Simulation summary

We ran DFT (PBEsol) on Ga$_{3}$AlO$_{6}$ [Cm] ((001) biaxial strain, ε$_{∥}$ = +1.6%, ε$_{⊥}$ = 0) and found that its energy difference ΔE with respect to the unstrained lattice is 6.165 meV per atom and its avg. in-plane stress (+ = tension) is 6.238 GPa.